Compound  System  Functional  Remark  Result
Si(111) with every top Si atom bearing a single H  etch step (*Si)Si(OH)3 + OH(g) → *Si• + Si(OH)4(g) (OH• breaking the last Si-Si back bond; once the site has reacted with 2 H2O), 1.15 nm² cell  r2SCAN+rVV10  not checked against measurements; its electronic state is in doubt  E(adsorbed products) − E(separated reactants) -3.96 eV; E_des of the gaseous product 0.44 eV
a-InGaZnO (In:Ga:Zn = 4:2:3)  O atom (bonded to 2 In, 1 Ga and 1 Zn; 3.03 Å from the defect) at interstitial H (charge -1; as H on metal; nearest metals In at 1.8 Å, Ga at 2.3 Å, Ga at 2.7 Å, Zn at 2.8 Å and Zn at 3.0 Å)  HSE06 on r2SCAN geometries  such values missed their lab check; a learned potential made the glass; usually not the lowest form at this charge  ¹⁷O C_Q 2.36 MHz
H_i near the a-Al₂O₃/a-SiO₂ interface  1.5 Å into the amorphous SiO2 from interface 2, bonded to 1 O at charge +1, bonded to 1 Al at charge -1  HSE06  one site in one model; one charge is only metastable; this method missed its lab check; includes rebonding  mass-weighted displacement ΔQ between charge states +1 and 0 10.2 amu^½ Å
bare amorphous InGaZnO₄ surface  etch step CCl4(g) → CCl3 (on 1 Ga and 1 O) + Cl (on 2 Zn) (CCl4 breaking its C-Cl bond), 1.16 nm² cell  transition-state theory on r2SCAN+rVV10  not checked against measurements; one patch of a glass that a learned potential made; the saddle may be that of another motion  log10 of the kinetic constant in s⁻¹ for the adsorbed molecule passing over the barrier at 25 °C 5.3; log10 of the kinetic constant in s⁻¹ for the adsorbed molecule passing over the barrier at 250 °C 8.6; log10 of the kinetic constant in s⁻¹ for the adsorbed molecule passing over the barrier at 600 °C 10.4